Computed values

formula & space group & system & method & result \\
\hline
Al8CuPtRh2 & C222 & - & DFT (PBEsol) & average DOS within approximately ±0.4 eV of the Fermi level 0.415 states/eV per atom \\
BaCe2S5Zn & I4/mcm & neutral missing Ba atom (V_Ba), 36-atom cell, from the pure elements & DFT (PBEsol) & formation energy E_f 4.29 eV \\
AgAl4Cu3La2 & P-4m2 & neutral Cu antisite on the Al site (Cu_Al) (site 3 of 3), 30-atom cell & MS-B86bl & average DOS within approximately ±0.4 eV of the Fermi level 0.624 states/eV per atom \\
Hf3ZrN & Pm-3m & P substituting for N, 1 in 8 & r2SCAN+SOC & average DOS within approximately ±0.4 eV of the Fermi level 0.787 states/eV per atom \\